Simulation summary

* GaAs (P3m1), neutral Ga-on-As antisite, 36-atom cell, Ga-rich: revPBE+D3(BJ) (remark: doubtful: it includes the strain energy of another functional's geometry) formation enthalpy 1.19 eV
* Sc2Ge2S5 (P-3m1): rev-vdW-DF2 hole conductivity effective mass (directional harmonic mean) 0.552 m_e
* InAlAsSb (R3m), Sn substituting for In, 1 in 7: r2SCAN+rVV10 (remark: doubtful: it includes the strain energy of another functional's geometry) substitution energy E_sub 1.24 eV
* W4TeS3Se4 (Pm): LDA (remark: doubtful: it includes the strain energy of another functional's geometry) WSSe–WTeSe mixing energy (Pm endmembers as reference) 4.169 meV atom⁻¹
* L12 Ag3Au (Pm-3m): EAM (force field) volume per atom 16.8 Å³ per atom
* Ga6P5As (C2): PBE E_f -0.41 eV/atom
* Al4TeSeSO, two-dimensional structure: PBEsol (remark: doubtful) electron affinity (EA) 4.25 eV
* InAs, (110) film, about 9 Å thick, with N for the outermost As: PBE IP 4.81 eV
* TiSrO3 (P6_3/mmc), V_O^{×} (6-fold site), 30 atoms/cell: PBEsol (remark: doubtful) total spin moment per cell 0.444 Bohr magnetons, maximum local spin moment 0.034 Bohr magnetons
* cubic HfSrO3: r2SCAN maximum zone-centre phonon frequency ω_max of the modelled cell 884.8 cm^-1
* ordered Ge0.5Si0.5O2 (Cmmm), Ag_Si, in-plane biaxial strain of -1.5%, (001)-oriented ({001} in the tetragonal setting), 1 of 8 sites doped: r2SCAN total spin moment per cell 1 Bohr magnetons, maximum local spin moment 0.330 Bohr magnetons
* Zn2CaP2 (P-3m1): GLLB-SC calculated band-gap energy 1.63 eV